First-principles data

Within HSE06, Ga2AlNP2 (I-4m2) (-1.2% biaxial strain in the (001) plane) is found to have a calculated minimum vertical band gap of 1.409 eV.
CaAl2P2 (calcium aluminum phosphide) (R-3m) was studied in rSCAN, where its calculated minimum vertical band gap equals 1.965 eV.
Within PBEsol, ordered Cs0.5K0.5LiSe (P4mm) is found to have a calculated minimum vertical band gap of 2.342 eV.
Within r2SCAN+SOC, ordered In0.2Al0.8P0.6As0.4 (I-4m2) is found to have a calculated minimum vertical band gap of 1.510 eV.